Within Boltzmann equation in PET-MAD, on a structure that the potential relaxed and DFT didn't, the rubidium aluminum tin phosphide RbAl3SnP4 (space group No. 156) (temperature: 300) is found to have a relative coherence contribution to the lattice thermal conductivity at 300 K (BTE, machine-learned potential) of 0.98 %, a four-phonon scattering fraction for heat-carrying phonons at 300 K (BTE, MLIP) of 9.4 %, a cutoff MFP giving half of the total lattice thermal conductivity at 300 K by the BTE with a machine-learned force field of 24.0 nm, a lattice thermal conductivity along the a axis at 300 K from the Boltzmann transport equation with a machine learning interatomic potential of 11.87 W m⁻¹ K⁻¹, a lattice thermal conductivity along the b axis at 300 K from the Boltzmann transport equation with a machine-learning potential of 11.87 W m⁻¹ K⁻¹ and a lattice thermal conductivity along [001] at 300 K obtained by solving the BTE with MLIP force constants of 2.52 W m⁻¹ K⁻¹.
Within Boltzmann equation in PET-MAD, on a structure that the potential relaxed and DFT didn't, Pb3Ga4Al6GeO20 (space group C2/m) (temperature: 300) is found to have a relative coherence contribution to the lattice thermal conductivity at 300 K (BTE, machine-learned potential) of 32.00 %, a four-phonon scattering fraction for heat-carrying phonons at 300 K (BTE, MLIP) of 9.0 %, a cutoff MFP giving half of the total lattice thermal conductivity at 300 K by the BTE with a machine-learned force field of 2.5 nm, a lattice thermal conductivity along the a axis at 300 K from the Boltzmann transport equation with a machine learning interatomic potential of 1.75 W m⁻¹ K⁻¹, a lattice thermal conductivity along the b axis at 300 K from the Boltzmann transport equation with a machine-learning potential of 1.76 W m⁻¹ K⁻¹ and a lattice thermal conductivity along [001] at 300 K obtained by solving the BTE with MLIP force constants of 1.58 W m⁻¹ K⁻¹.